Calculated properties

Crystal & Case & Method & Remark & Result \\
\hline
slab model of the monoclinic HfO$_2$ ($\bar{1}$11) surface (P21/c, free-standing, 6 cation layers) & bare, doped with 1 Ti for Hf per 44 Å² cell, dopants in the outermost cation layer & LDA on r²SCAN+rVV10 geometries & not checked against measurements & solution energy E$_{sol}$ referenced to rutile-phase TiO$_2$ and monoclinic HfO$_2$ 0.097 eV per Ti; change in vacuum-level offset upon doping (face nearer the dopants minus far face) 0.14 eV \\
unsupported (001) nanosheet comprising 6 cationic layers of orthorhombic Pca21-Hf$_{0.5}$Zr$_{0.5}$O$_2$ & polar axis c, Hf and Zr in alternate planes, 1×2 cell, with 2 × (OH⁻ added on the positive face and H⁺ added on the negative face), doped with 1 Ti for Hf per 53 Å² cell, dopants in the middle layers & r²SCAN on r²SCAN+rVV10 geometries & not checked against measurements & solution energy E$_{sol}$ referenced to rutile-phase TiO$_2$ and monoclinic HfO$_2$ 0.219 eV per Ti \\
unsupported (001) nanosheet comprising 6 cationic layers of orthorhombic Pca21-ZrO$_2$ & polar axis c, 1×2 cell, with 2 × (OH⁻ added on the positive face and H⁺ added on the negative face), doped with 1 Ti for Zr per 53 Å² cell, dopants in the middle layers & PBEsol on r²SCAN+rVV10 geometries & not checked against measurements & solution energy E$_{sol}$ referenced to rutile-phase TiO$_2$ and monoclinic ZrO$_2$ 0.249 eV per Ti \\